Computed values

According to r2SCAN+rVV10, the Hg₂SeS (101̄2) surface [P3m1] has a surface formation energy of 0.36 J/m2.
According to r2SCAN+rVV10, the (211) surface of CaIn3 [Pm-3m] has a surface formation energy of 0.81 J/m2.
According to r2SCAN, the (21-30) surface of PdBi [P63/mmc] has a surface formation energy of 0.76 J/m2.
At the r2SCAN+rVV10 level, the (20-1) surface of K2WO4 [C2/m] shows a surface formation energy of 0.34 J/m2.
At the r2SCAN level, a (11̄0) slab of parakeldyshite (Na₂ZrSi₂O₇) [P1̄] shows a surface formation energy of 0.89 J/m2.
At the r2SCAN level, the Ba₈La₁₅WO₃₂ (101̄1) surface [R3̄m] shows a surface formation energy of 0.67 J/m2.
At the r2SCAN+rVV10 level, the (10-1) surface of Ga7AsSe20 [Cm] shows a surface formation energy of 0.15 J/m2.
At the r2SCAN+U level, the HgMnTeO₆ (0001) surface [P312] shows a surface formation energy of 0.69 J/m2.
According to r2SCAN, the La₂NiSn₄ (001) surface [Amm2] (treated as non-magnetic) has a surface formation energy of 1.01 J/m2.
At the r2SCAN+rVV10 level, the (110) surface of Ti3NiZn2 [P4mm] (no spin) shows a surface formation energy of 2.18 J/m2.
At the r2SCAN level, the AgMg₂GaTe₄ (101) surface [I4̄2m] shows a surface formation energy of 0.40 J/m2.
According to r2SCAN, the Gd₁₁LuAl₂₀O₄₈ (001) surface [F222] (remark: may be polar) has a surface formation energy of 2.09 J/m2.
According to r2SCAN+rVV10, the Ag₂BeSnS₄ (100) surface [I4̄] has a surface formation energy of 0.74 J/m2.
According to r2SCAN, the Mg₅Ag₃ (411) surface [I4/mcm] has a surface formation energy of 0.94 J/m2.
At the r2SCAN level, the ZnIn₂GeN₄ (210) surface [Pc] shows a surface formation energy of 1.59 J/m2.
At the r2SCAN+rVV10 level, the Sc₅Te₈ (111̄) surface [C2/m] shows a surface formation energy of 0.48 J/m2.